DFT (r2SCAN) gives a Cd atom occupying an Au lattice site (Cd_Au) (8-fold site) in Y₃MnAu₅ (space group R3̄) (1 out of 20) an electronic DOS in a window of about ±0.4 eV centered on the Fermi energy of 0.560 states/eV per atom, a spin polarisation in the vicinity of the Fermi level of -3.90 %, a net spin magnetization integrated over the cell of 16.58 Bohr magnetons and a maximum spin magnetic moment on a single atom of 4.313 Bohr magnetons.
v2-sregTM predicts that SrCa₃Pt (space group Pm3̄m) has an electronic DOS in a window of about ±0.4 eV centered on the Fermi energy of 0.683 states/eV per atom.